We ran HSE06 on molybdenum on the hafnium site in baddeleyite-type hafnium oxide (net magnetization 1 μB (q = +1), 2 μB (q = 0)) (remark: such barriers missed their lab check, and real ones can be far lower) and found that its classical capture barrier from the configuration-coordinate curves (electron capture at charge +1) is 0.99 eV and its Marcus capture barrier (electron capture at charge +1) is 1.09 eV.